Simulation summary

Compound; Case; Method; Remark; Calculated E_gap under a 0 V/nm applied field [eV]
3-layer stack of BN in Ab Ca Ab stacking; stacking listed bottom to top, anions in uppercase, under an out-of-plane electric field D/ε0, positive pointing up, fixed atomic positions; HSE06 on r²SCAN+rVV10 geometries; not checked against measurements; 5.754